Simulation summary

Q: What does r2SCAN0 give for Fe7C3 (Pnma) (remark: it relaxed far from the starting structure)?
A: The ΔEf is 0.35 eV per atom.